DFT results

1. BaSr2Zn (C2/m, no. 12), neutral barium vacancy (V_{Ba}), 32-site supercell: HSE06 N(E) within ~0.4 eV of E_F 0.892 states/eV per atom
2. Ga6Al2N5As3 (P1, no. 1), neutral arsenic self-interstitial (As_{i}), 32-site supercell: r2SCAN+SOC N(E) within ~0.4 eV of E_F 0.082 states/eV per atom
3. Ru7Ir3 (P-6m2, no. 187), copper replacing ruthenium (Cu_{Ru}) (site 1 of 4), doped with 14.3% copper: PBEsol N(E) within ~0.4 eV of E_F 0.902 states/eV per atom
4. hexagonal Laves phase CeOs2: PBEsol volume per atom 17.8 Å3/atom
5. BaCuSi(001) surface (P2_13, no. 198), d_slab = 13.1 Å: r2SCAN+SOC work function φ 2.86 eV
6. Hg2Mo2O7 (P-1), V substituting for Mo (site 1 of 2), 1 in 8: PBEsol calculated largest gap near E_F 1.724 eV, calculated highest occupied to lowest unoccupied eigenvalue gap 0.000 eV
7. TiNbAl2 (P4/mmm, no. 123), hafnium replacing niobium (Hf_{Nb}), 1 of 8 replaced: r2SCAN+SOC substitution energy E_sub 0.07 eV
8. ZrTe (P-6m2, no. 187), iodine replacing tellurium (I_{Te}), 1 of 18 replaced: LDA N(E) within ~0.4 eV of E_F 0.378 states/eV per atom